With scalar-relativistic PBE0, we obtain for a two-atom system of uncharged Rh and Hg in free space (lowest state found, E(AB) − E(A) − E(B)) (remark: not checked against measurements) an interaction energy ΔE_int at 1.5 Å of 33.68 eV, an interaction energy ΔE_int at 1.6 Å of 21.85 eV, an interaction energy ΔE_int at 1.8 Å of 8.743 eV, an interaction energy ΔE_int at 2 Å of 3.068 eV, an interaction energy ΔE_int at 2.2 Å of 0.609 eV and an interaction energy ΔE_int at 2.4 Å of -0.248 eV.

Calculations on AlHF₂* on Mo(110) with r2SCAN+rVV10//rev-vdW-DF2 (remark: the same calculation in rev-vdW-DF2 missed its lab check; a bond is so stretched that an adsorbate may be little more than its pieces) yield an energy of adsorption (negative = exothermic) of -2.80 eV and a formation energy w.r.t. Al(s) + HF(g) + H₂(g) of -4.97 eV.

Calculations on gaseous SiMe(NH2)⁺ (doublet, cation of: amido(methyl)silicon) with ωB97X-D3(BJ) yield a Si partial atomic charge (Hirshfeld) of 0.71 e, a Hirshfeld charge of the methyl ligand of 0.15 e, a Hirshfeld fragment charge of the amide (NH2) ligand of 0.14 e, a Hirshfeld spin density on Si of 0.76, a Hirshfeld spin population of the methyl group of 0.17 and a Hirshfeld-integrated spin density on the amide (NH2) ligand of 0.07.

With PBE0-D3(BJ)//ωB97X-D3(BJ), we obtain for gaseous RuF(CO) (name: carbonylfluororuthenium) (remark: not checked against measurements; a ground state's spin is unsure) an AIE of 8.77 eV.

With DD-PBE0 on HSE06 geometries, we obtain for Al-site Cu (Cu_Al) in α-Al₂O₃ (charge 0, spin 1, about C3 symmetry, nucleus: Al with 6 O at 1.86 to 1.97 Å, 2.64 Å from the atom with the most spin) (remark: the isotropic part lacks core polarization) an a_iso(²⁷Al) of -3.71 MHz and an axial part b of the aluminum-27 hyperfine interaction (A∥ = A_iso + 2b) of 0.71 MHz.

With HSE06-D3//r2SCAN+rVV10, we obtain for C₂H₂ on α-cristobalite SiO₂(101) with 4.9 single silanols per nm² (coverage 0.61 per nm², reacted: C2H3O (with OH from the surface, on Si)) (remark: the same calculation in r2SCAN+rVV10 missed its lab check; other products may be lower) a reactive adsorption energy relative to the gas-phase molecule (negative = exothermic) of -0.92 eV.

With harmonic transition-state theory on RPBE//rev-vdW-DF2, we obtain for SiH₂F(a) → SiH₂(a) + F(a) on CoSi(100)-Co/Si a lg(k_fwd/s⁻¹) at 200 °C of 6.8, a lg(k_fwd/s⁻¹) at 300 °C of 7.8, a lg(k_fwd/s⁻¹) at 400 °C of 8.5 and a log₁₀(k_−1/s⁻¹), reverse step, per site with θ = 1 for each reacting adsorbate, T = 300 °C of 10.4.

Calculations on the reaction Mo(CO)6 → Mo(CO)5* + CO at a full inhibitor layer of CF3COOH (bound by CF3COOH + NH2* → C2O2F3* + NH3; 3.4 per nm²), less one molecule per cell, on amorphous Si3N4 with 4.3 NH2 and 4.3 NH per nm² (1.16 nm² cell, gas at 10 Pa) with transition-state theory on rev-vdW-DF2//r2SCAN+rVV10 (remark: not checked against measurements; its edge-sharing tetrahedra may be unusually reactive; one patch of a glass that a learned potential made; the slab has a lower form; with estimated vibrations) yield a log10 of the net rate per site in s⁻¹ at 150 °C, ignoring competing reactions of -13.3, a log10 of the net rate per site in s⁻¹ at 250 °C, ignoring competing reactions of -10.9 and a log10 of the net rate per site in s⁻¹ at 350 °C, ignoring competing reactions of -9.3.

Calculations on the Σ53 (6-41)[11-2] symmetric tilt grain boundary in diamond-cubic Si with DFT-PBEsol (remark: not checked against measurements; may depend on the cell's size) yield an interfacial work of separation of 2.70 J/m2.

With HSE06 on r2SCAN geometries, we obtain for an O atom (bonded to 3 In and 1 Zn; to 2 In and 1 Zn without the defect; 2.77 Å from the defect) at an O vacancy holding one H (charge +1; as H on metal; the missing O was bonded to 2 In and 2 Ga; nearest metals Ga at 2.1 Å, In at 2.2 Å, In at 2.2 Å, Ga at 2.4 Å and In at 3.5 Å) in a-InGaZnO (In:Ga:Zn = 3:2:1) (remark: such values missed their lab check; a learned potential made the glass) a C_Q (e²qQ/h) of ¹⁷O of 3.37 MHz.

Calculations on an isolated Mo adatom on 2 ML of pseudomorphic Nb on Ta(110) with DFT-PBEsol (remark: the same calculation in r2SCAN+rVV10 missed its lab check on metal adatoms; the added element's arrangement is assumed) yield an adatom adsorption energy E_ads (gas-phase atom as zero, negative if bound) of -5.376 eV.

Calculations on In-site Re (Re_In) in c-In₂O₃ (ground-state structure at each charge state q) with DFT-HSE06 (remark: the supercell may bias an open shell's anisotropy; not checked against measurements) yield a lowest principal elastic dipole moment at charge +3 and EF = Ev (positive sign: defect expands the lattice) of 0.5 eV, an intermediate principal value of the force dipole tensor (elastic dipole, positive for dilation of the crystal) in the +3 charge state, EF at the valence band top of 2.0 eV and a maximum eigenvalue of the elastic dipole tensor Pij for q = +3 and EF = E_VBM (positive = expansive) of 2.7 eV.

Calculations on Ga-site Sb (Sb_Ga) in alpha-GaN (charge +1, spin 1/2, about C3v symmetry, nucleus: Ga with 4 N at 1.95 Å, 3.05 Å from the atom with the most spin) with PBEsol on HSE06 geometries yield a ⁶⁹Ga quadrupolar coupling constant CQ of 1.32 MHz and a net unpaired spin inside the atomic Voronoi polyhedron of 0.002 electrons.

With harmonic transition-state theory on RPBE//rev-vdW-DF2, we obtain for the surface reaction CH₃N(CH)CH₂* → CH₃N(C)CH₂* + H* on the Ni-terminated δ-Ni₂Si(100) surface (axes b < a < c) a lg(k_fwd/s⁻¹) at 200 °C of 2.0, a lg(k_fwd/s⁻¹) at 300 °C of 3.9, a lg(k_fwd/s⁻¹) at 400 °C of 5.2 and a log₁₀(k_−1/s⁻¹), reverse step, per site with θ = 1 for each reacting adsorbate, T = 300 °C of 9.2.

With r2SCAN+rVV10, we obtain for a C atom (bonded to 3 H and C; one of 2 alike) of intact adsorbed iPrOH on clean, distorted cubic TaN(100) surface (surface coverage 0.65 nm⁻²) (remark: the thin slab distorts; the surface is metastable, as it has a lower form) a carbon–hydrogen bond length of 1.09 Å, a length of the C–C bond of 1.51 Å and a z − z(top heavy atom of the adsorbate-free surface) of 3.1 Å.

With B2GP-PLYP-D3(BJ)//ωB97X-D3(BJ), we obtain for the gas-phase dissociative electron attachment e⁻ + InCl2(StBu) → InCl(StBu) + Cl⁻ (remark: not checked against measurements) a minimum energy thermochemically required for the reaction at 0 K of 0.24 eV.

Calculations on the reaction Al(CH₃)₃Cl* → Al(CH₃)₂Cl* + CH₃* on Al-terminated γ-TiAl(110) with r2SCAN+rVV10//rev-vdW-DF2 (remark: the same calculation in rev-vdW-DF2 missed its lab check; the slab's lower magnetic state isn't used) yield an activation energy (Ea) relative to the adsorbed reactant state of 0.32 eV.

Calculations on an O atom (neighbours Zn at 1.96 Å (which has 4 O), Zn at 2.06 Å (5 O), In at 2.11 Å (4 O), In at 2.17 Å (6 O)) in a-InGaZnO (In:Ga:Zn = 2:1:2) (non-defective cell, melt-quench realization 1) with DFT-r2SCAN (remark: not checked against measurements; a learned potential made the glass) yield an initial-state O 1s binding energy relative to the average for oxygen in the defect-free film of 0.40 eV.

With HISS, we obtain for a silicon dangling bond back-bonded to three oxygen atoms near the interface of SiO₂ with Si₀.₇₅Ge₀.₂₅(110) coherently strained to Si (4.3 Å into the amorphous SiO2 from interface 2, total charge 0, reaction: Si• + H2O → Si-OH + H) (remark: one path at one site in one model; an end point may not be fully relaxed; not checked against measurements) an EIS − E(DB⁰) − E(H₂O, gas) of 0.04 eV, a transition-state energy, ETS, with the bare neutral dangling bond and H₂O in the gas phase as the energy zero of 0.36 eV and a formation energy of the final state from the neutral dangling bond and gas-phase H₂O of -0.68 eV.

With r2SCAN with half a core hole, we obtain for an O atom (neighbours In at 2.06 Å (which has 6 O), In at 2.09 Å (5 O), In at 2.13 Å (6 O)) in amorphous InGaZnO4 (cooled at 3 K/ps) (defect-free, quenched sample 4, 1 eV broadening, energy scale calibrated to ZnO's measured peak) (remark: such values missed their lab check; a learned potential made the glass) an O K-edge onset energy (σ = 0.25 Mb) of 531.14 eV, a centre of gravity of the oxygen K-edge X-ray absorption spectrum over 528–548 eV of 538.49 eV, an oxygen K-edge absorption peak energy (1st of 3 peaks) of 533.1 eV, a hν at the 2nd of 3 O K-edge absorption maxima of 537.9 eV and an oxygen K-edge NEXAFS peak position (3rd peak out of 3) of 541.5 eV.

Calculations on a Hf vacancy (V_Hf) in hafnium zirconium oxide HfZrO₄ [No. 7] (atomically ordered alloy, global-minimum geometry for each charge state q) with DD-r2SCAN (remark: not checked against measurements) yield a lowest principal elastic dipole moment at charge -2 and EF = Ev (positive sign: defect expands the lattice) of -3.0 eV, an intermediate principal value of the force dipole tensor (elastic dipole, positive for dilation of the crystal) in the -2 charge state, EF at the valence band top of 8.8 eV and a maximum eigenvalue of the elastic dipole tensor Pij for q = -2 and EF = E_VBM (positive = expansive) of 18.0 eV.

With DFT-r2SCAN, we obtain for layered hexagonal phase of AlN with a boron cation fraction of 16.7%, constrained to stay flat (in-plane cell vectors of the wurtzite phase's (0001) plane scaled by 0% biaxial strain, one special quasi-random Al₄₀B₈N₄₈ cell) (remark: not checked against measurements) an a-axis length of 3.022 Å and a c-axis lattice constant of 4.832 Å.

With PBE0-D3(BJ)//ωB97X-D3(BJ), we obtain for gaseous W(C6H6)(CO)3 (name: (benzene)tricarbonyltungsten) (remark: not checked against measurements) an IP_vert of 7.43 eV, an AIE of 7.31 eV, an EA_adiab of 0.47 eV and a first VDE of the corresponding monoanion of 1.08 eV.

Calculations on the gas-phase reaction MoOCl4 + HOSiH2OSiH2OH → MoO(OSiH2OSiH2OH)Cl3 + HCl (second reactant: a molecular model of a pair of neighbouring silanols; surface modeled: silica) with PW6B95-D3(BJ)//ωB97X-D3(BJ) (remark: not checked against measurements; the new group bends back onto the metal, which a surface may not allow) yield an enthalpy of reaction at 298 K of -60.5 kJ/mol.